Crystal; Theory; Remark; Reaction energy at infinite separation of the adsorbed species [eV]
CH3OH* dissociation to CH2OH* + H* at the (321) surface of molybdenum; rev-vdW-DF2; not checked against measurements; -0.60
the reaction cyclo[C(CH2CH3)(O)CCCHCH]* → cyclo[C(CH2CH3)(O)CCCCH]* + H* on Ru(10-15); r2SCAN+rVV10//rev-vdW-DF2; not checked against measurements; -0.01